- Ge4SOTe2 (space group Fmm2, No. 42): MS-B86bl (remark: doubtful: it includes the strain energy of another functional's geometry) enthalpy of formation -0.20 eV per atom
- NbV3Co4Si4 (space group Pm, No. 6): PBEsol enthalpy of formation -0.69 eV per atom
- MgLaNi2Bi2 (space group P-3m1, No. 164): AM05 (remark: doubtful: it includes the strain energy of another functional's geometry) enthalpy of formation -0.38 eV per atom
- Ti3Cu2Al (space group P4/mmm, No. 123): r²SCAN+rVV10 enthalpy of formation -0.19 eV per atom
- Ta2Te8ICl (space group C2, No. 5): LDA (remark: doubtful: it includes the strain energy of another functional's geometry) enthalpy of formation -0.38 eV per atom
- Ba2CoPtN (space group P4/mmm, No. 123): PBEsol (remark: not the ground state; doubtful) enthalpy of formation -0.52 eV per atom
- SrZnGe2O6 (space group R-3, No. 148): r²SCAN+D3(BJ)-ATM enthalpy of formation -2.11 eV per atom
- U2Fe3Al (space group P6_3/mmc, No. 194): r2SCAN (remark: doubtful) enthalpy of formation -0.07 eV per atom
- Co2NiIn (space group P4/mmm, No. 123): HSE06 enthalpy of formation -0.09 eV per atom
- WMo3SSe7 (space group Pm): vdW-DF2 enthalpy of formation -0.57 eV per atom
- HfPd4Al3 (space group R-3m): SCAN (remark: doubtful: it includes the strain energy of another functional's geometry) enthalpy of formation -0.95 eV per atom
- InGa2AlSb4 (space group Aem2, No. 39): rSCAN (remark: doubtful: it includes the strain energy of another functional's geometry) enthalpy of formation -0.25 eV per atom
- Sc3Zr2N4 (space group R-3m): r²SCAN+SOC enthalpy of formation -1.88 eV per atom
- MgAu2CoC (space group P4/mmm): PBEsol enthalpy of formation 0.27 eV per atom
- Co2In2SnSb (space group R3m): MACE-MPA-0 (machine-learned potential) enthalpy of formation -0.03 eV per atom
- LuS2 (space group C2/m, No. 12): MACE-MPA-0 (machine-learned potential) enthalpy of formation -1.68 eV per atom
- Hf2TiTe6 (space group C2/m, No. 12): HSE06+D3(BJ) (remark: doubtful: it includes the strain energy of another functional's geometry) enthalpy of formation -0.90 eV per atom
- CH3PbNO (space group Pnma): HSE06+D3(BJ) (remark: doubtful: it includes the strain energy of another functional's geometry) enthalpy of formation 0.07 eV per atom
- CsRbAu6Se4 (space group Cm, No. 8): MS0 (remark: doubtful: it includes the strain energy of another functional's geometry) enthalpy of formation -0.33 eV per atom
- Ag2In2S3Te (space group C2): PET-OMat-S (machine-learned potential) enthalpy of formation -0.39 eV per atom
- Ta2WSi2C5 (space group P3m1, No. 156): SCAN+rVV10 (remark: doubtful: it includes the strain energy of another functional's geometry) enthalpy of formation 0.13 eV per atom
- PdNi2Zn (space group P4/mmm, No. 123): PET-OMat-S (machine-learned potential) enthalpy of formation -0.16 eV per atom
- RuAl2 (space group I4/mmm, No. 139): RPA@r²SCAN enthalpy of formation -0.70 eV per atom
- Co4AuSn5 (space group P4/mmm, No. 123): r2SCAN enthalpy of formation 0.26 eV per atom